Computed values

transition-state theory with Eckart tunneling on r²SCAN-D4//ωB97X-D3(BJ) (ωB97X-V for some structures) run on protonolysis reaction ReCl₅(g) + HI(g) → ReCl₄I(g) + HCl(g) (remark: the same calculation in ωB97M-V missed its lab check on rates; strong spin-orbit coupling is left out) finished: log10 of the high-pressure-limit rate constant (cm³ molecule⁻¹ s⁻¹) at 100 °C = -13.7, log10 of the high-pressure-limit rate constant (cm³ molecule⁻¹ s⁻¹) at 200 °C = -13.6, log10 of the high-pressure-limit rate constant (cm³ molecule⁻¹ s⁻¹) at 300 °C = -13.4, log10 of the high-pressure-limit rate constant (cm³ molecule⁻¹ s⁻¹) at 400 °C = -13.3